DFT results

PBEsol on HSE06 geometries run on zinc-blende CSi, substitutional Mg on the Si site (Mg(Si)), 3C polytype, charge -1, spin 1/2, about C3v symmetry, nucleus: Si with 4 C at 1.88 to 1.89 Å, 3.38 Å from the atom with the most spin, mean of 3 alike (remark: the isotropic part lacks core polarization) finished: Fermi-contact hyperfine coupling a for silicon-29 = 3.11 MHz, axial spin-dipolar term b of the ²⁹Si A-tensor (A∥ = a_iso + 2b) = -0.22 MHz
PBEsol on HSE06 geometries run on diamond cubic Si (Fd-3m), Au on Si's site next to interstitial vanadium (V, which isn't a vacancy), charge +1, spin 1/2, about C2v symmetry, nucleus: Si with 4 Si at 2.36 to 2.37 Å, 7.07 Å from the atom with the most spin, mean of 2 alike (remark: the ground state is unsure; may be spin-contaminated; the isotropic part lacks core polarization) finished: Fermi-contact hyperfine coupling a for silicon-29 = 17.0 MHz, axial spin-dipolar term b of the ²⁹Si A-tensor (A∥ = a_iso + 2b) = 2.95 MHz